Boltzmann equation in r2SCAN+U predicts that Fe5(PO4)4 [P-1] (temperature: 300) has a mean width of the phonons, as a share of their frequency, at 300 K by the Boltzmann equation in r2SCAN+U of 2.34 % and a share of the lattice thermal conductivity that is tunnelling between modes at 300 K by the Boltzmann equation in r2SCAN+U of 10.23 %. Boltzmann equation in r2SCAN+U gives Cu₂VO₃(AsO₄) [Cm] a mean width of the phonons, as a share of their frequency, at 300 K by the Boltzmann equation in r2SCAN+U of 17.61 %.